Simulation summary

r2SCAN+rVV10 gives the reaction Al-O + HF → Al-F + H-O of one molecule with one Al-O bond in Zr2Al2O7 in non-crystalline form (at one 1.84 Å bond picked for a low transition state, with the attacked Al bonded to 5 O, and the leaving O to 2 Al and 1 Zr at angles of 99° and 106° to the bond, in the product) (remark: a learned potential made the glass; other bonds change too; the molecule falls apart with no barrier; the attacked bond doesn't fully break) an internuclear distance r between the attacked aluminum and the leaving oxygen of 1.95 Å, a distance from the molecule-derived F to the attacked Al site of 2.02 Å, a distance between the attacking molecule's fluorine and the transferring hydrogen of 3.35 Å and an O(leaving)–H(transferred) distance of 0.98 Å.